rev-vdW-DF2 predicts that a two-dimensional structure of MgPbO2 (P4mm) (4 layers) (remark: doubtful) has an electron affinity of 2.54 eV.
r2SCAN predicts that Hf3NbC4(11-20) surface (R-3m) (4.9 Å film) has a density of states within about 0.2 eV of the Fermi level of 0.395 states/eV per atom.